Simulation summary

With DFT (r2SCAN), we obtain for the (11-20) surface of ScTlGeBr6 (P312) (14.0 Å film) an electron affinity of 3.7 eV.